the reaction AlH3Cl* → AlH3* + Cl* on Al-terminated RuAl(100) / harmonic transition-state theory on rev-vdW-DF2 (remark: this method missed its lab check on barriers) / log10 of the rate constant of the forward reaction in s⁻¹ at 200 °C 6.6 / log10 of the rate constant of the forward reaction in s⁻¹ at 300 °C 7.8 / log10 of the rate constant of the forward reaction in s⁻¹ at 400 °C 8.6 / 300 °C reverse rate constant per site at unit coverages, log10(k/s⁻¹) 10.1
the reaction SiHCl3* → SiHCl2* + Cl* on Ir(111) / harmonic transition-state theory on rev-vdW-DF2 (remark: this method missed its lab check on barriers; it probably has a faster way to split; the saddle is mainly another motion than the bond's breaking) / log10 of the rate constant of the forward reaction in s⁻¹ at 200 °C 6.7 / log10 of the rate constant of the forward reaction in s⁻¹ at 300 °C 7.6 / log10 of the rate constant of the forward reaction in s⁻¹ at 400 °C 8.2 / 300 °C reverse rate constant per site at unit coverages, log10(k/s⁻¹) -3.8 / reactive sticking coefficient at 300 °C (log10) -4.6
formation of Al(N(CH3)3)* and H* from AlH(N(CH3)3)* on the NiAl(110) surface terminated by Al and Ni atoms / harmonic transition-state theory on r2SCAN+rVV10//rev-vdW-DF2 (remark: the same calculation in rev-vdW-DF2 missed its lab check on barriers) / log10 of the rate constant of the forward reaction in s⁻¹ at 200 °C 12.0 / log10 of the rate constant of the forward reaction in s⁻¹ at 300 °C 12.2 / log10 of the rate constant of the forward reaction in s⁻¹ at 400 °C 12.4 / 300 °C reverse rate constant per site at unit coverages, log10(k/s⁻¹) 10.8
Al(CH3)2I* → Al(CH3)I* + CH3* on Mo(111) / harmonic transition-state theory on rev-vdW-DF2 (remark: this method missed its lab check on barriers) / log10 of the rate constant of the forward reaction in s⁻¹ at 200 °C 7.6 / log10 of the rate constant of the forward reaction in s⁻¹ at 300 °C 8.4 / log10 of the rate constant of the forward reaction in s⁻¹ at 400 °C 9.0 / 300 °C reverse rate constant per site at unit coverages, log10(k/s⁻¹) 8.6 / reactive sticking coefficient at 300 °C (log10) 0.0
MoF6* → MoF5* + F* on Si-terminated tetragonal MoSi2(112) with 16.9 preadsorbed Si atoms/nm², cell cross-section 1.24 nm^2 / harmonic transition-state theory on rev-vdW-DF2 (remark: this method missed its lab check on clean surfaces' barriers; the layer rearranges into a lower form than its reference; the layer has a lower arrangement that the search missed; the surface itself rearranges; counts from the reactant's rearranged layer; only an estimate, as no saddle converged; further bonds break past the saddle) / log10 of the rate constant of the forward reaction in s⁻¹ at 200 °C 12.1 / log10 of the rate constant of the forward reaction in s⁻¹ at 300 °C 12.3 / log10 of the rate constant of the forward reaction in s⁻¹ at 400 °C 12.4
CH2C* dissociation to CHC* + H* on the TiN(100) surface exposing both N and Ti / harmonic transition-state theory on RPBE//rev-vdW-DF2 / log10 of the rate constant of the forward reaction in s⁻¹ at 200 °C 0.6 / log10 of the rate constant of the forward reaction in s⁻¹ at 300 °C 3.0 / log10 of the rate constant of the forward reaction in s⁻¹ at 400 °C 4.6 / 300 °C reverse rate constant per site at unit coverages, log10(k/s⁻¹) 5.4
CoSi2(111) surface reaction SiH3Cl* → SiH3* + Cl* (Si-terminated slab, 16.1 at./nm² of preadsorbed Si), cell cross-section 1.12 nm^2 / harmonic transition-state theory on rev-vdW-DF2 (remark: this method missed its lab check on clean surfaces' barriers) / log10 of the rate constant of the forward reaction in s⁻¹ at 200 °C 3.5 / log10 of the rate constant of the forward reaction in s⁻¹ at 300 °C 5.0 / log10 of the rate constant of the forward reaction in s⁻¹ at 400 °C 6.0 / 300 °C reverse rate constant per site at unit coverages, log10(k/s⁻¹) -2.9 / reactive sticking coefficient at 300 °C (log10) -7.6
reaction Al(CH3CH(CH3)O)(N(CH3)2)2* → Al(CH3CH(CH3)O)(N(CH3)2)* + N(CH3)2* on Al-terminated γ-TiAl(110) / harmonic transition-state theory on rev-vdW-DF2 (remark: this method missed its lab check on barriers) / log10 of the rate constant of the forward reaction in s⁻¹ at 200 °C 7.3 / log10 of the rate constant of the forward reaction in s⁻¹ at 300 °C 8.5 / log10 of the rate constant of the forward reaction in s⁻¹ at 400 °C 9.4 / 300 °C reverse rate constant per site at unit coverages, log10(k/s⁻¹) 8.3 / reactive sticking coefficient at 300 °C (log10) 0.0
Rh(111) surface reaction AlH2(N(CH3)3) → AlH2 + N(CH3)3 (all species adsorbed) / harmonic transition-state theory on rev-vdW-DF2 (remark: this method missed its lab check on barriers) / log10 of the rate constant of the forward reaction in s⁻¹ at 200 °C 1.5 / log10 of the rate constant of the forward reaction in s⁻¹ at 300 °C 3.6 / log10 of the rate constant of the forward reaction in s⁻¹ at 400 °C 5.1
reaction Ti(C6H6)* → Ti(cyclo[CCHCHCHCHCH])* + H* on Al-terminated Al3Ti(110) / harmonic transition-state theory on r2SCAN+rVV10//rev-vdW-DF2 (remark: the same calculation in rev-vdW-DF2 missed its lab check on barriers) / log10 of the rate constant of the forward reaction in s⁻¹ at 200 °C -5.5 / log10 of the rate constant of the forward reaction in s⁻¹ at 300 °C -2.3 / log10 of the rate constant of the forward reaction in s⁻¹ at 400 °C -0.1
c-[C(CHCH2)CCHCHCH]* + O* → c-[C(CHCH2)CCCHCH]* + OH* on Ru(10-15) / harmonic transition-state theory on optB88-vdW//rev-vdW-DF2 (remark: the same calculation in rev-vdW-DF2 missed its lab check on barriers; the barrier may be too low, as DFT didn't follow the whole path) / log10 of the site-normalized forward rate constant in s⁻¹ at unit coverages, 200 °C -4.3 / log10 of the site-normalized forward rate constant in s⁻¹ at unit coverages, 300 °C -1.3 / log10 of the site-normalized forward rate constant in s⁻¹ at unit coverages, 400 °C 0.9 / 300 °C reverse rate constant per site at unit coverages, log10(k/s⁻¹) 1.2
dissociation of adsorbed C6H6 into adsorbed cyclo[CCHCHCHCHCH] and adsorbed H on W(110) / harmonic transition-state theory on rev-vdW-DF2 (remark: this method missed its lab check on barriers) / log10 of the rate constant of the forward reaction in s⁻¹ at 200 °C 5.8 / log10 of the rate constant of the forward reaction in s⁻¹ at 300 °C 7.1 / log10 of the rate constant of the forward reaction in s⁻¹ at 400 °C 8.1 / 300 °C reverse rate constant per site at unit coverages, log10(k/s⁻¹) 5.9 / reactive sticking coefficient at 300 °C (log10) 0.0
surface reaction SiHCH3(ad) → CH3(ad) + SiH(ad) on Si-terminated TiSi2(021) (C49 phase, axis order a < c < b) / harmonic transition-state theory on optB88-vdW//rev-vdW-DF2 (remark: the same calculation in rev-vdW-DF2 missed its lab check on barriers) / log10 of the rate constant of the forward reaction in s⁻¹ at 200 °C 0.0 / log10 of the rate constant of the forward reaction in s⁻¹ at 300 °C 2.2 / log10 of the rate constant of the forward reaction in s⁻¹ at 400 °C 3.8 / 300 °C reverse rate constant per site at unit coverages, log10(k/s⁻¹) -0.8
conversion of Ta(NH2)Cl2* to Ta(HCl)(NH)Cl* on N-terminated ε-TaN(10-11) / harmonic transition-state theory on rev-vdW-DF2 (remark: this method missed its lab check on barriers) / log10 of the rate constant of the forward reaction in s⁻¹ at 200 °C -11.1 / log10 of the rate constant of the forward reaction in s⁻¹ at 300 °C -6.7 / log10 of the rate constant of the forward reaction in s⁻¹ at 400 °C -3.6 / log₁₀ of the backward rate constant kb (s⁻¹) at 300 °C 5.3
the reaction SiCl4* → SiCl3* + Cl* on Co/Si-terminated CoSi(100) / harmonic transition-state theory on r2SCAN+rVV10//rev-vdW-DF2 (remark: the same calculation in rev-vdW-DF2 missed its lab check on barriers; the slab's lower magnetic state isn't used) / log10 of the rate constant of the forward reaction in s⁻¹ at 200 °C 5.9 / log10 of the rate constant of the forward reaction in s⁻¹ at 300 °C 7.1 / log10 of the rate constant of the forward reaction in s⁻¹ at 400 °C 7.9 / 300 °C reverse rate constant per site at unit coverages, log10(k/s⁻¹) -3.7 / reactive sticking coefficient at 300 °C (log10) -2.8
the reaction WOF* → WF* + O* on Si-terminated tetragonal WSi2(112) / harmonic transition-state theory on r2SCAN+rVV10//rev-vdW-DF2 (remark: the same calculation in rev-vdW-DF2 missed its lab check on barriers) / log10 of the rate constant of the forward reaction in s⁻¹ at 200 °C -1.7 / log10 of the rate constant of the forward reaction in s⁻¹ at 300 °C 0.9 / log10 of the rate constant of the forward reaction in s⁻¹ at 400 °C 2.8
surface reaction HCN_ads → CH_ads + N_ads on single-crystal Cu(111) / harmonic transition-state theory on rev-vdW-DF2 (remark: this method missed its lab check on barriers) / log10 of the rate constant of the forward reaction in s⁻¹ at 200 °C -13.0 / log10 of the rate constant of the forward reaction in s⁻¹ at 300 °C -8.8 / log10 of the rate constant of the forward reaction in s⁻¹ at 400 °C -5.9 / 300 °C reverse rate constant per site at unit coverages, log10(k/s⁻¹) 7.9 / reactive sticking coefficient at 300 °C (log10) -20.9
Mo(CO)* ⟶ Mo* + CO* dissociation on the Si-terminated (110) facet of Mo3Si / harmonic transition-state theory on RPBE//rev-vdW-DF2 (remark: an earlier saddle may be higher) / log10 of the rate constant of the forward reaction in s⁻¹ at 200 °C 6.0 / log10 of the rate constant of the forward reaction in s⁻¹ at 300 °C 7.0 / log10 of the rate constant of the forward reaction in s⁻¹ at 400 °C 7.7 / 300 °C reverse rate constant per site at unit coverages, log10(k/s⁻¹) 8.8
SiHN(CH3)2* dissociation to SiN(CH3)2* + H* over Si-terminated HfSi(210) (lattice constants b < c < a) / harmonic transition-state theory on rev-vdW-DF2 (remark: this method missed its lab check on barriers) / log10 of the rate constant of the forward reaction in s⁻¹ at 200 °C 7.8 / log10 of the rate constant of the forward reaction in s⁻¹ at 300 °C 8.8 / log10 of the rate constant of the forward reaction in s⁻¹ at 400 °C 9.5 / 300 °C reverse rate constant per site at unit coverages, log10(k/s⁻¹) 10.5
reaction Co(CH3C(O)CHC(CH2)O)(acac)* → Co(acac)* + CH3C(O)CHC(CH2)O* on Al/Co-terminated CoAl(110), acac: acetylacetonate / harmonic transition-state theory on optB88-vdW//rev-vdW-DF2 (remark: the same calculation in rev-vdW-DF2 missed its lab check on barriers; the program warned about an electronic state; the barrier may be far too high, as the path may not begin at the reactant's lowest pose; DFT didn't follow the whole path) / log10 of the rate constant of the forward reaction in s⁻¹ at 200 °C 6.5 / log10 of the rate constant of the forward reaction in s⁻¹ at 300 °C 7.7 / log10 of the rate constant of the forward reaction in s⁻¹ at 400 °C 8.5 / 300 °C reverse rate constant per site at unit coverages, log10(k/s⁻¹) 5.3
Langmuir–Hinshelwood step Al(N(CH3)2)* + H* → Al* + HN(CH3)2* on Al3Sc(111) (Al/Sc termination) / harmonic transition-state theory on RPBE//rev-vdW-DF2 (remark: the saddle is only one stage's, and another may be higher; a lower path, on which other bonds change too, may exist; DFT didn't follow the whole path) / log10 of the site-normalized forward rate constant in s⁻¹ at unit coverages, 200 °C -4.9 / log10 of the site-normalized forward rate constant in s⁻¹ at unit coverages, 300 °C -1.8 / log10 of the site-normalized forward rate constant in s⁻¹ at unit coverages, 400 °C 0.4 / 300 °C reverse rate constant per site at unit coverages, log10(k/s⁻¹) 3.0
loss of one H atom from adsorbed CH3CH to the surface, forming CH2CH* and H*, on Si-terminated NiSi2(111) / harmonic transition-state theory on rev-vdW-DF2 (remark: this method missed its lab check on barriers) / log10 of the rate constant of the forward reaction in s⁻¹ at 200 °C 7.9 / log10 of the rate constant of the forward reaction in s⁻¹ at 300 °C 8.8 / log10 of the rate constant of the forward reaction in s⁻¹ at 400 °C 9.5 / 300 °C reverse rate constant per site at unit coverages, log10(k/s⁻¹) 6.9
the reaction Ni(CH2CHCH2)2* + H* → Ni(CH2CHCH2)* + CH3CHCH2* on Ni-terminated δ-Ni2Si(100) (axes b < a < c) / harmonic transition-state theory on optB88-vdW//rev-vdW-DF2 (remark: the same calculation in rev-vdW-DF2 missed its lab check on barriers; the barrier may be far too high, as the path may not begin at the reactant's lowest pose) / log10 of the site-normalized forward rate constant in s⁻¹ at unit coverages, 200 °C 6.8 / log10 of the site-normalized forward rate constant in s⁻¹ at unit coverages, 300 °C 7.9 / log10 of the site-normalized forward rate constant in s⁻¹ at unit coverages, 400 °C 8.6 / 300 °C reverse rate constant per site at unit coverages, log10(k/s⁻¹) 0.8
reaction Mo((CH3)3CN)2(N(CH3)2)(NH2)* → Mo((CH3)3CN)2(NH2)* + N(CH3)2* on Mo/N-terminated β-Mo2N(001) / harmonic transition-state theory on rev-vdW-DF2 (remark: this method missed its lab check on barriers; the program warned about an electronic state) / log10 of the rate constant of the forward reaction in s⁻¹ at 200 °C 1.0 / log10 of the rate constant of the forward reaction in s⁻¹ at 300 °C 3.2 / log10 of the rate constant of the forward reaction in s⁻¹ at 400 °C 4.8 / 300 °C reverse rate constant per site at unit coverages, log10(k/s⁻¹) 7.8
the reaction AlH3F* → AlH3* + F* on Al/Rh-terminated RhAl(110) / harmonic transition-state theory on r2SCAN+rVV10//rev-vdW-DF2 (remark: the same calculation in rev-vdW-DF2 missed its lab check on barriers) / log10 of the rate constant of the forward reaction in s⁻¹ at 200 °C 0.3 / log10 of the rate constant of the forward reaction in s⁻¹ at 300 °C 2.5 / log10 of the rate constant of the forward reaction in s⁻¹ at 400 °C 4.2 / 300 °C reverse rate constant per site at unit coverages, log10(k/s⁻¹) 10.0
Al–Cl bond scission on Al-terminated Al3Ta(110) (*Al(N(CH3)2)Cl2 → *Al(N(CH3)2)Cl + *Cl) / harmonic transition-state theory on rev-vdW-DF2 (remark: this method missed its lab check on barriers) / log10 of the rate constant of the forward reaction in s⁻¹ at 200 °C 8.0 / log10 of the rate constant of the forward reaction in s⁻¹ at 300 °C 8.9 / log10 of the rate constant of the forward reaction in s⁻¹ at 400 °C 9.5 / 300 °C reverse rate constant per site at unit coverages, log10(k/s⁻¹) 12.6 / reactive sticking coefficient at 300 °C (log10) 0.0
dissociation of adsorbed SiI3CH3 to adsorbed CH3 and SiI3 on Si-terminated TiSi(210) (lattice constants b < c < a) / harmonic transition-state theory on optB88-vdW//rev-vdW-DF2 (remark: the same calculation in rev-vdW-DF2 missed its lab check on barriers; an adsorbate has partly split; only an estimate, as no saddle converged; further bonds break past the saddle) / log10 of the rate constant of the forward reaction in s⁻¹ at 200 °C 0.6 / log10 of the rate constant of the forward reaction in s⁻¹ at 300 °C 2.8 / log10 of the rate constant of the forward reaction in s⁻¹ at 400 °C 4.4 / 300 °C reverse rate constant per site at unit coverages, log10(k/s⁻¹) 3.2
reaction Al(Me-amd)(CH3)2* → Al(Me-amd)(CH3)* + CH3* on Al-terminated θ-CuAl2(001), Me-amd: N,N'-dimethylacetamidinate / harmonic transition-state theory on rev-vdW-DF2 (remark: this method missed its lab check on barriers; no saddle, as the path falls straight to the products) / log10 of the rate constant of the forward reaction in s⁻¹ at 200 °C 8.2 / log10 of the rate constant of the forward reaction in s⁻¹ at 300 °C 8.7 / log10 of the rate constant of the forward reaction in s⁻¹ at 400 °C 9.1 / 300 °C reverse rate constant per site at unit coverages, log10(k/s⁻¹) 7.2 / reactive sticking coefficient at 300 °C (log10) 0.0
the reaction cyclo[C(CHC)CHCHCHCH]* → CHCHC(CHC)CHCH* on Co(0001) / harmonic transition-state theory on r2SCAN+rVV10//rev-vdW-DF2 (remark: the same calculation in rev-vdW-DF2 missed its lab check on barriers; its magnetic state may differ from rev-vdW-DF2's) / log10 of the rate constant of the forward reaction in s⁻¹ at 200 °C 3.8 / log10 of the rate constant of the forward reaction in s⁻¹ at 300 °C 5.4 / log10 of the rate constant of the forward reaction in s⁻¹ at 400 °C 6.5 / log₁₀ of the backward rate constant kb (s⁻¹) at 300 °C 8.4